Simulation summary

Calculations on the reaction Si-O + H2 → Si-H + H-O of one molecule with one Si-O bond in Si30C10O55H30 supercell representing OSG (SiCOH) with 1 terminal methyl per 3 Si (for one 1.63 Å Si–O bond chosen for its low-energy transition state, attacked Si coordinated by 4 O, leaving O by 2 Si, Si–O–Si angle 126°) with r2SCAN+rVV10 (remark: not checked against measurements; the glass is a bond-switching model) yield an initial-state energy (molecule next to the bond) referenced to the free gas and the bare glass of -0.10 eV.
Calculations on the reaction Si-C + NH3 → Si-NH2 + H-C of one molecule with one Si-C bond in amorphous SiCN:H dielectric whose H atomic fraction is 21% (represented by Si46N32C26H28) (for one 1.91 Å Si–C bond selected for low product energy, attacked Si coordinated by 2 N and 2 C, leaving C by 1 H and 3 Si, at 84°, 114° and 122° to the breaking bond) with rev-vdW-DF2 on r2SCAN+rVV10 geometries (remark: not checked against measurements; the glass is a bond-switching model; this glass's gap and easiest reactions may be those of defects) yield an initial-state energy (molecule next to the bond) referenced to the free gas and the bare glass of 0.60 eV.
With r2SCAN+rVV10, we obtain for the reaction Al-O + H2O → Al-OH + H-O of one molecule with one Al-O bond in amorphous phase of Al2O3 (for cleavage of one 1.72 Å bond selected for a low transition-state energy, where the attacked Al has 4 O neighbors and the departing O has 3 Al neighbors, with angles of 127° and 148° to the bond at that O) (remark: not checked against measurements; a learned potential made the glass; other bonds change too; the search is unsure in glasses with a metal; includes a lasting rearrangement of the glass) an initial-state energy (molecule next to the bond) referenced to the free gas and the bare glass of -0.91 eV.
With PBE0-D3(BJ) on r2SCAN+rVV10 geometries, we obtain for the reaction B-N + HF → B-F + H-N of one molecule with one B-N bond in trigonally bonded (sp²) a-BN (for cleavage of one 1.46 Å bond selected for a low transition-state energy, where the attacked B has 3 N neighbors and the departing N has 3 B neighbors, with angles of 95° and 139° to the bond at that N) (remark: not checked against measurements; the glass is a bond-switching model) an initial-state energy (molecule next to the bond) referenced to the free gas and the bare glass of -0.50 eV.
With rev-vdW-DF2 on r2SCAN+rVV10 geometries, we obtain for the reaction Y-O + H2O → Y-OH + H-O of one molecule with one Y-O bond in amorphous phase of Y2Si2O7 (at one 2.26 Å bond picked for a low product, with the attacked Y bonded to 8 O, and the leaving O to 1 Si and 2 Y at angles of 98° and 141° to the bond) (remark: not checked against measurements; a learned potential made the glass; other bonds change too; the search is unsure in glasses with a metal) an initial-state energy (molecule next to the bond) referenced to the free gas and the bare glass of -1.52 eV.
With r2SCAN+rVV10, we obtain for the reaction Al-O + H2O → Al-OH + H-O of one molecule with one Al-O bond in amorphous phase of HfAl2O5 (single typical site, bond length 1.75 Å, target Al coordination: 4 O, leaving O coordination: 1 Al and 2 Hf, angles to the bond at O: 96°, 126°) (remark: not checked against measurements; a learned potential made the glass; other bonds change too; the search is unsure in glasses with a metal; includes a lasting rearrangement of the glass) an initial-state energy (molecule next to the bond) referenced to the free gas and the bare glass of 0.50 eV.
Calculations on the reaction Si-N + NH3 → Si-NH2 + H-N of one molecule with one Si-N bond in amorphous phase of Si3N4 (bond selected as typical, Si–N distance 1.84 Å, first shell of 4 N for the attacked Si and 3 Si for the leaving N, Si–N–Si angles involving the bond 102°, 118°) with rev-vdW-DF2 on r2SCAN+rVV10 geometries (remark: not checked against measurements; a learned potential made the glass; other bonds change too; the molecule is no longer intact at the start) yield an initial-state energy (molecule next to the bond) referenced to the free gas and the bare glass of 1.88 eV.
With PBE0-D3(BJ) on r2SCAN+rVV10 geometries, we obtain for the reaction Si-N + HBr → Si-Br + H-N of one molecule with one Si-N bond in amorphous phase of Si2N2O (for a single 1.87 Å bond selected for a low-lying final state, target Si attached to 1 O and 3 N, leaving N 3-fold coordinated by Si at 89° and 153° to the bond) (remark: not checked against measurements; a learned potential made the glass) an initial-state energy (molecule next to the bond) referenced to the free gas and the bare glass of 0.23 eV.
With r2SCAN+rVV10, we obtain for the reaction Ti-O + H2O → Ti-OH + H-O of one molecule with one Ti-O bond in amorphous phase of TiO2 (for cleavage of one 1.92 Å bond selected for a low transition-state energy, where the attacked Ti has 5 O neighbors and the departing O has 3 Ti neighbors, with angles of 105° and 114° to the bond at that O) (remark: not checked against measurements; a learned potential made the glass; other bonds change too; the search is unsure in glasses with a metal) an initial-state energy (molecule next to the bond) referenced to the free gas and the bare glass of -1.04 eV.
With r2SCAN+rVV10, we obtain for the reaction Si-C + HBr → Si-Br + H-C of one molecule with one Si-C bond in amorphous SiCN:H dielectric whose H atomic fraction is 39% (represented by Si36N22C28H54) (attack on Si bonded to 2 N and 2 C, cleaving one 1.92 Å bond to C that carries 1 H and 3 Si, at 93°, 102° and 146° to that bond, site chosen for low TS energy) (remark: not checked against measurements; the glass is a bond-switching model) an initial-state energy (molecule next to the bond) referenced to the free gas and the bare glass of -0.52 eV.
With PBE0-D3(BJ) on r2SCAN+rVV10 geometries, we obtain for the reaction Zr-O + NH3 → Zr-NH2 + H-O of one molecule with one Zr-O bond in amorphous ZrO2 (at one 2.05 Å bond picked as typical, with the attacked Zr bonded to 7 O, and the leaving O to 3 Zr at angles of 98° and 140° to the bond) (remark: not checked against measurements; a learned potential made the glass; other bonds change too; the search is unsure in glasses with a metal; includes a lasting rearrangement of the glass) an initial-state energy (molecule next to the bond) referenced to the free gas and the bare glass of 0.91 eV.
Calculations on the reaction Si-O + HF → Si-F + H-O of one molecule with one Si-O bond in Si32C16O48H32 supercell representing OSG (SiCOH) with one CH2 bridge per three oxygen bridges (scissile bond of 1.63 Å chosen to give a low-energy transition structure, attacked Si center bearing 3 O and 1 C, departing O 2-fold coordinated by Si with a bond angle of 138°) with r2SCAN+rVV10 (remark: not checked against measurements; the glass is a bond-switching model) yield an initial-state energy (molecule next to the bond) referenced to the free gas and the bare glass of -0.49 eV.